Computed values

| compound | symmetry | case | functional | magnetization M [μB per atom] |
|---|---|---|---|---|
| MoCr4CAs4 | P3m1, No. 156 | at the lattice parameters of W4MoCAs4 | GGA-PBEsol | 0.2 |
| Ru4Mn3NaO12 | Im-3, No. 204 | - | PBE+U | 0.3 |